DFT results

crystal, case, method, remark, energy relative to the bulk rutile (P42/mnm) phase and free HCl and H2O at 0 K [meV per cation], "E_rel of the parent bulk (ref. bulk rutile, P42/mnm) [meV per cation]"
unsupported (100) thin film of brookite-phase TiO₂ with 6 cation layers, "indexed on a 9.2 × 5.4 × 5.1 Å cell, with 1 × (O replaced by 2 Cl) on each face per 28 Å² cell", r²SCAN on r²SCAN+rVV10 geometries, not checked against measurements; these methods wrongly put other TiO2 phases below rutile, 200.7, -28.7